Simulation summary

When Ga on the Cu site (GaCu) (site 2 of 2) in strontium calcium copper fluoride SrCaCu2F8 (space group I-4) (1-in-8 replacement) is calculated with hybrid DFT (HSE06), the calculated gap between filled and empty levels is 1.815 eV, the net spin moment of the cell is 6 μB and the largest spin moment on one atom is 0.836 μB.
When a neutral Ge-site vacancy (VGe) (next to 2 Ge, 1 Si and 1 Sn) in Ge3Si9Sn4 (space group Pm) (32-atom simulation cell) is calculated with hybrid DFT (HSE06), the calculated gap between filled and empty levels is 0.000 eV.